Computed values

LuPdAl (Pnma, #62), +3% [001] uniaxial strain; r²SCAN; electronic DOS in a window of about ±0.4 eV centered on the Fermi energy 0.434 states/eV per atom; energy difference ΔE with respect to the unstrained lattice 3.988 meV per atom; σ (uniaxial, tension positive) 2.347 GPa
Nb₃Ru₆AlAg₂ (Immm, #71); rev-vdW-DF2 (remark: doubtful: it includes the strain energy of another functional's geometry); formation energy -0.08 eV atom⁻¹
LaH₃ (P6₃/mmc, #194); SevenNet-0 (machine-learned potential); V/N 12.0 Å3/atom
K2LiGaF6 (Fm-3m); PBEsol; theoretical minimum direct energy gap 6.343 eV
Zn2CdBe4STe6 (Cm); r²SCAN; theoretical density 5.221 g/cm^3; average distance from each atom to its closest neighbor 2.414 Å; cell length a 13.49 Å; lattice constant b 4.098 Å; c-axis lattice parameter 12.46 Å; cell angle beta (conventional cell) 96.26 °
Li₂MgCdSb₂ (P-4m2, #115), at the lattice parameters of Li₂MgCdBi₂; rMGGAC (remark: doubtful); average electron effective mass 0.31 m₀
Fe₇Pt (Cmmm, #65); SCAN; electronic DOS in a window of about ±0.2 eV centered on the Fermi energy 0.715 states/eV per atom; spin polarisation of the electronic states near the Fermi level -48.78 %; highest spin magnetic moment among all atomic sites 2.854 μB
Cr₂SbTe₆ (P-31m, #162); r²SCAN+rVV10; V/N 27.9 Å3/atom
Hf7ZrC2N2 (Pmm2); r²SCAN; electronic DOS in a window of about ±0.4 eV centered on the Fermi energy 0.443 states/eV per atom
Ni₂CrS₄ (I-42m, #121); PBEsol+DMFT; theoretical band gap 0.00 eV
Hf₂MnCo₃ (R-3m, #166), biaxially strained by -0.5% in the (0001) plane; PET-OMat-S (machine-learned potential); V/N 13.6 Å3/atom
Al₄As₃Sb (I-42m, #121); WC; formation energy -0.36 eV atom⁻¹